Within r2SCAN+rVV10, the ligand transfer F* + TiCl4 → Cl* + TiFCl3, which hands Cl to a top Hf atom (originally bonded to 5 F and 3 O; already with 2 Cl in place of as many F; already 2.8 Å from its original site) on F-covered monoclinic HfO2(-111), 18.3 F atoms/nm² (1.31 nm² cell) (remark: not checked against measurements; the starting surface has a lower form; the surface is metastable, as it has a lower form) is found to have an energy of the most stable bound state found, relative to the separated reactants of -1.55 eV and a ΔE (most strongly bound state found → separated products) of 1.79 eV. The etch step *InF + HF(g) → *InF-F + H (on 1 P), where F is shared with In (HF splitting its H-F bond; once the site has reacted with 1 HF) on clean InP(110) (1.47 nm² cell) was studied in transition-state theory on ωB97M-V//r2SCAN+rVV10 (remark: not checked against measurements; a barrierless path may exist; a higher saddle may lie on the way; a lower path may exist), where its log10 of the rate per empty site in s⁻¹ for gas-phase reactant at 1 Torr crossing the barrier at 600 °C equals 4.8, its log10(k/s⁻¹) from the adsorbed state at 25 °C equals 0.6, its log10(k/s⁻¹) from the adsorbed state at 250 °C equals 6.2 and its log10(k/s⁻¹) from the adsorbed state at 600 °C equals 9.2. Within r2SCAN+rVV10, the etch step *InF + HF(g) → *InF-F + H (on 1 O) (HF splitting its H-F bond; once the site has reacted with 1 HF) on clean (111) face of In2O3 in the bixbyite structure (1.78 nm² cell) is found to have a calculated energy gap Eg of the thin slab with its surface states prior to the reaction of 1.39 eV and a calculated thin-slab energy gap with the products still on the surface, taking surface states into account of 1.42 eV. a Si vacancy near the interface of SiO2 on 4H-SiC(1-100) (1.0 Å into the 4H-SiC from interface 1, at a site bonded to 3 C + 1 O) was studied in HISS (remark: one site in one model; the defect moves or rebonds away from this site; includes a wider rearrangement of the stack; not converged with the cell's size; the same calculation in HSE06 missed its lab check), where its spacing of the (q/q−1) and (q+1/q) charge transition levels, U_eff = ε(q/q−1) − ε(q+1/q), at q = +2 equals 0.67 eV. Within LAK on r2SCAN geometries, an In atom (with a share of the trapped electrons; neighbours O at 2.12, 2.19, 2.19, 2.32 and 2.34 Å; nearest metal In at 2.87 Å; 2.07 Å from the defect) at an O vacancy holding one H (charge -1; as H on metal; the missing O was bonded to 3 In; nearest metals In at 1.8 Å, In at 2.1 Å, In at 2.7 Å, In at 3.5 Å and In at 3.6 Å) in In-Zn-O in the amorphous phase (In:Zn at. ratio 2:1) (remark: such values missed their lab check, which had only other elements; a learned potential made the glass; it may ionize in a larger cell; metals trap two of the electrons, and in HSE06 such forms are almost never as stable as charge +1) is found to have a QCC C_Q for In-115 of 170 MHz and an electric-field-gradient (EFG) asymmetry η of 0.78. Within r2SCAN+rVV10//rev-vdW-DF2, hydrogen transfer to the surface (CoH(PF3)4* → Co(PF3)4* + H*) on Si-terminated CoSi2(111) with an initial Si adatom density of 6.1 nm⁻² (1.49 nm² cell) (remark: this method puts whole depositions too far uphill; the surface itself rearranges) is found to have a ΔEr (each adsorbed species calculated separately) of -1.58 eV. The Cl_{O}–Ga_{Al} complex in corundum (aluminum(III) oxide) (charge 0, spin 1/2, about C1 symmetry, nucleus: O with 3 Al at 1.81 to 1.93 Å, 2.42 Å from the atom with the most spin) was studied in HSE06 (remark: this charge is never the stable one), where its PAW-sphere p spin population of the atom equals 0.021 electrons. The Zr_{Si}–v_{O} complex in α-quartz silicon(IV) oxide (in its lowest form at each charge) was studied in HSE06 (remark: the supercell may bias an open shell's anisotropy; not checked against measurements), where its change in defect formation energy at -1.5% volumetric strain under hydrostatic deformation, charge state -1, Fermi level at the VBM equals 59 meV, its change in defect formation energy at +1.5% volumetric strain under hydrostatic deformation, charge state -1, Fermi level at the VBM equals -62 meV, its E_form(ε_biax = -2%) − E_form(ε_biax = 0), (001) plane, q = -1, EF = EV equals 138 meV, its E_form(ε_biax = +2%) − E_form(ε_biax = 0), (001) plane, q = -1, EF = EV equals -203 meV, its formation energy at -1% strain under [100] uniaxial stress relative to the unstrained crystal, charge state -1, energetically most favourable orientation, Fermi level at the valence band maximum equals 13 meV and its formation energy at +1% strain under [100] uniaxial stress relative to the unstrained crystal, charge state -1, energetically most favourable orientation, Fermi level at the valence band maximum equals -80 meV.